Computed values

Bi3SbTe6 (Cm, No. 8), freestanding sheet, 1 layer by PBE+D3(BJ) => average distance from each atom to its closest neighbor 3.051 angstrom, thickness d from the bottommost to the topmost atom 7.554 angstrom, unit-cell edge length a 4.311 angstrom, unit-cell parameter b 7.482 angstrom